PBEsol on HSE06 geometries gives P on C's site next to vanadium (V, which isn't a vacancy) on Si's site in 4H-SiC (P63mc) (4H polytype, charge 0, spin 1, on the quasi-cubic site of C and the quasi-cubic site of Si, about C3v symmetry, nucleus: C with 3 Si at 1.84 Å and 1 V at 1.99 Å, 1.99 Å from the atom with the most spin, mean of 3 alike) an isotropic ¹³C hyperfine coupling constant of -8.32 MHz, an anisotropic ¹³C HFC A_aniso (A∥ = A_iso + 2A_aniso) of 1.66 MHz and a Voronoi atomic spin population ρ of 0.021 electrons.